Calculated properties

low-density amorphous InGaZnO₄ (5.24 g/cm³), O atom (neighbours Ga at 1.84 Å (which has 3 O), Zn at 1.99 Å (4 O), In at 2.06 Å (6 O); 3.07 Å from the defect) at an O vacancy holding one H (charge 0; as H on metal; the missing O was bonded to 1 Ga and 2 Zn; nearest metals Ga at 1.8 Å, Zn at 1.9 Å, Zn at 2.1 Å, Zn at 2.8 Å and Zn at 3.8 Å) by r²SCAN (remark: a learned potential made the glass; it may ionize in a larger cell; this form is never the stable one in HSE06) → site-projected s spin magnetisation (PAW sphere) 0.007 electrons, p component of the local spin magnetization in the PAW sphere 0.095 electrons